Computed values

At the HSE06 hybrid DFT level, Ca substituting for Sr (site 2 of 2) in Sr5Cu2O8 (I4/mmm) (1 in 15) shows a lattice parameter along the a axis of 8.053 Å, a cell length c of 6.479 Å, a ⟨dNN⟩ (dopant site, 8-fold coordination) of 2.551 Å and a relative variation of the volume per atom of -0.865 %.